O vacancy close to the In0.5Ga0.5As(110)/Al2O3 interface, 4.2 Å into the amorphous Al2O3 from interface 2, the lower (110) face of In0.5Ga0.5As against Al2O3, at a site bonded to 3 Al by HISS (remark: one site in one model; a metastable level in HSE06; the same calculation in HSE06 missed its lab check) → +1/0 trap level above the In0.5Ga0.5As valence band edge 0.43 eV